DFT results

ilmenite-type TiSnO3 (space group R-3) by HSE06 with spin-orbit coupling where it matters, averaged at 300 K, over all directions → HSE06 mean hole effective mass m_h* 0.49 m_e